Calculated properties

| Formula | Case | Functional | Remark | ¹⁷O quadrupolar coupling constant C_Q [MHz] | Quadrupole asymmetry parameter η |
|---|---|---|---|---|---|
| melt-quenched amorphous InGaZnO4 (quench rate 3 K/ps) | O atom (bonded to 2 In and 2 Ga at 1.99 to 2.24 Å), defect-free, melt-quenched sample 8 | r2SCAN | such values missed their lab check; a learned potential made the glass; the sign means little, as η is near 1 | -1.95 | 0.93 |